Computed values

* α-quartz SiO<sub>2</sub>(0001) with a geminal silanol density of 9.7 nm⁻², surface O atom (bonded to Si; accepting an H bond from N, accepting an H bond from O; level with the adsorbate-free surface's top heavy atom) beside reacted HNEt2 (turned into C4H12N (with H from the slab, with no bond to the surface)), 0.70 nm⁻² coverage: PBEsol ΔSCF on r²SCAN+rVV10 geometries (remark: its lab check passed, but had no case like this; other products may be lower) core-level O 1s binding energy (from the vacuum level of the adsorbate-free surface, calibrated to one measured line) 536.20 eV, core-level O 1s binding-energy shift (relative to the substrate's own line) -1.78 eV
* the reaction H2* → 2 H* on Rh(211) precovered with 2.2 (EtCp) per nm², 1.78 nm² cell: harmonic transition-state theory on r²SCAN+rVV10//rev-vdW-DF2 (remark: the same calculation in rev-vdW-DF2 missed its lab check on clean surfaces' barriers; it may split as it lands; the layer rearranges into a higher form than its reference, and a lower one may exist; the search may have missed a lower arrangement of the layer; the slab's lower magnetic state isn't used) log10 of the forward rate constant in s⁻¹ (200 °C) 12.9, log10 of the forward rate constant in s⁻¹ (300 °C) 12.6, log10 of the forward rate constant in s⁻¹ (400 °C) 12.5